zinc-blende gallium bismuthide [F-43m] was studied in derived from the RPA on formation and cohesion (on r2SCAN's orbitals), where its compound E_f per Bi atom (RPA) equals 0.00 eV.